When an osmium substitutional on ruthenium in tetragonal Sc₄RuAg in P4/mmm (1/4 substitution) is calculated with PET-MAD-S 1.6 (machine-learned potential), the substitution energy is 0.2 eV.

We ran DFT-HSE06 on a palladium substitutional on gold in orthorhombic V₅Au in Cmmm (1/4 substitution) and found that its substitution energy is -0.4 eV.